First-principles data

hexagonal Mg3Au [P63cm], Cu replacing Au, 1 of 6 replaced by HSE06 hybrid DFT => substitution energy E_sub 1.46 eV
rhombohedral Lu2ScAlO6 [R3], Zr replacing Sc, 1 of 4 replaced by HSE06 hybrid DFT => substitution energy E_sub 1.92 eV
Pt2Al3 [P-3m1], Na substituting for Pt, 1 in 18 by MACE-MPA-0 (machine-learned potential) => substitution energy E_sub 4.15 eV
Hf2Ge [I4/mcm], Mg substituting for Ge, 1 in 8 by DFT-LDA (remark: doubtful: it includes the strain energy of another functional's geometry) => substitution energy E_sub 3.29 eV
pseudobrookite magnesium dititanate, vanadium replacing Mg, 1 of 6 replaced by r2SCAN meta-GGA => substitution energy E_sub 1.40 eV
tetragonal VCr2Mn [I4/mmm], Co replacing Mn, 1 of 8 replaced by GGA-PBEsol => substitution energy E_sub 0.56 eV
orthorhombic diantimony triselenide, I replacing Se (3-fold site), 1 of 24 replaced by DFT-LDA (remark: doubtful: it includes the strain energy of another functional's geometry) => substitution energy E_sub -0.03 eV
BaTiO3 [C2221], Y substituting for Ba (site 1 of 2), 1 in 6 by AM05 (remark: doubtful: it includes the strain energy of another functional's geometry) => substitution energy E_sub 0.28 eV